First-principles data

| Formula | System | Functional | Remark | Stable charge across the gap of Si [e] |
|---|---|---|---|---|
| regular Si atom (as a self-trapping site) near the interface of SiO2 on Si(001) (model 3) | at a depth of 4.1 Å in amorphous SiO₂ from interface 2, 4-fold coordinated by O | r2SCAN | one site in one model; shallow levels aren't counted | 0.00 |
| interstitial H atom near the interface of a Si₂N₂O layer on Si(001) | site in a-Si₂N₂O at 4.5 Å from interface no. 2, coordinated by 1 N in the +1 state and by 1 N in the -1 state | TASK | one site in one model; shallow levels aren't counted; its depth differs with its charge | 1 |
| O vacancy near the interface of a HfO₂ and SiO₂ bilayer on Si(110), HfO₂ outermost | 0.8 Å deep in a-SiO₂ from interface 1 with the top (110) surface of Si, 2-fold Si-coordinated site | TASK | one site in one model; shallow levels aren't counted | 0.00 |
| O vacancy with 2 N in place of 2 O beside it near the interface of HfO2 on Si(001) | located 0.3 Å into the amorphous HfO₂ film from interface 1, the upper (001) silicon surface | r2SCAN | one site in one model; shallow levels aren't counted; the defect moves or rebonds away from this site; includes a wider rearrangement of the stack | 0.00 |